First-principles data

According to r2SCAN on HSE06 geometries, Tc on the Hf site in monoclinic hafnium oxide (P21/c) (charge -1, spin 1, about C1 symmetry) has a combined contribution of all hafnium atoms to the net spin magnetisation of 0.02 electrons, a combined contribution of all oxygen atoms to the net spin magnetisation of 0.31 electrons and a combined contribution of all technetium atoms to the net spin magnetisation of 1.67 electrons.